Computed values

## dehydrated surface of amorphous SiO₂ with strained, exposed silicon sites and free OH groups at 1.4 nm⁻², band of the bend of OH bonded to Si (mixed with the Si-O stretch of OH bonded to Si; one mode per cell) at the reacting site before the step O-H* + HfCl4 → O-HfCl3* + HCl, computational cell 1.5 nm² in area
r2SCAN+rVV10 results
remark: not checked against measurements; one small patch, and a learned potential made the glass
infrared intensity per cell for polarization perpendicular to the surface: 54 km/mol

## bare Si(001) slab with the (2×1) reconstruction, band of the Ge-H stretch of GeH bonded to Ge and two Si (one mode per cell) at the reacting site after the step SiH2Cl2(g) → SiHCl2* + H* (at the two atoms of one dimer (bare Ge and bare Ge)), computational cell 2.4 nm² in area
r2SCAN+rVV10 results
remark: not checked against measurements; this method's intensities are noisy on Si and Ge, and weak ones by twofold or more; the product may have lower forms
infrared intensity per cell for polarization perpendicular to the surface: 16 km/mol

## β-Si3N4(0001) with 6.0 NH2 and 6.0 NH per nm², band of the rock of NH2 bonded to Si (2 modes per cell) at the reacting site before the step N-H* + SiMe2(NMe2)2 → N-SiMe(NMe2)2* + CH4, 1.5 nm² cell
rev-vdW-DF2 results
remark: not checked against measurements; less sure, as it couples to atoms that were held
infrared intensity per cell for polarization perpendicular to the surface: 3.7 km/mol